Simulation summary

- interface between crystalline Cu3Ni and a-HfO2, interfacial oxygen 2 nm⁻²: r2SCAN with HSE06 band edges (remark: a learned potential made the glass; doubtful) hole barrier 2.956 eV
- interface between crystalline Hf3Pb and a-ZrO2: r2SCAN with HSE06 band edges (remark: a learned potential made the glass; doubtful) hole barrier 4.267 eV
- interface between BePd and a-ZrO2: r2SCAN with HSE06 band edges (remark: a learned potential made the glass; doubtful) hole barrier 3.941 eV
- interface between crystalline TiC and a-ZrO2, interfacial oxygen 2 nm⁻²: r2SCAN with HSE06 band edges (remark: a learned potential made the glass; doubtful) hole barrier 4.29 eV
- a-Lu0.9Ca0.1O1.45–4H-SiC interface: r2SCAN with hybrid band edges (remark: a learned potential made the glass) hole barrier 2.626 eV
- AlPt on amorphous Al2O3: r2SCAN with HSE06 band edges (remark: a learned potential made the glass; doubtful) hole barrier 4.08 eV
- interface between crystalline W3TaN4 and a-HfO2, interfacial oxygen 7 nm⁻²: r2SCAN with HSE06 band edges (remark: a learned potential made the glass; doubtful) hole barrier 3.061 eV
- In3Al on amorphous Al2O3: r2SCAN with HSE06 band edges (remark: a learned potential made the glass; doubtful) hole barrier 4.595 eV